Simulation summary

| Crystal | Symmetry | System | Theory | Remark | Result | experimental value |
|---|---|---|---|---|---|---|
| RbCaF3 | P4/mbm | (100) surface, 12.5 Å film | r2SCAN+D3(BJ)-ATM | - | theoretical Eg^dir 6.618 eV | bulk RbCaF3 (perovskite, Pm-3m): band gap = 10.8 eV (impurity luminescence excitation spectrum) |
| alpha-vanadium(V) oxide | Pmmn | Re_{V}, site fraction 1/8 | PBEsol | doubtful | total spin magnetic moment of the cell 0.500 μB; maximum site-projected spin moment 0.146 μB | - |